Simulation summary

monoclinic Ce2Na3PrS6 (C2/m) by r2SCAN shifted to the HSE06 gap -> refractive index at long wavelengths 2.07, electronic permittivity 4.29, refractive index at 589 nm 2.14, birefringence at long wavelengths 0.113, birefringence at 589 nm 0.134, Abbe number 20
tetragonal BaO7Rb2Ta2 (I4/mmm) by r2SCAN shifted to the HSE06 gap -> refractive index at long wavelengths 1.97, electronic permittivity 3.89, refractive index at 589 nm 2.02, birefringence at long wavelengths 0.042, birefringence at 589 nm 0.041, Abbe number 32
cubic BaCrO6SnSr (F-43m) by r2SCAN+U shifted to the HSE06 gap -> refractive index at long wavelengths 2.22, electronic permittivity 4.91, refractive index at 589 nm 2.50, onset of direct absorption at 1 per μm 2.29 eV, calculated onset above band gap 0.12 eV, onset of direct absorption at 10 per μm 2.31 eV
cubic GeLiNbOs (F-43m) by r2SCAN shifted to the HSE06 gap -> refractive index at long wavelengths 4.46, electronic permittivity 19.9, refractive index at 589 nm 7.59, onset of direct absorption at 1 per μm 2.04 eV, calculated onset above band gap 1.15 eV, onset of direct absorption at 10 per μm 2.06 eV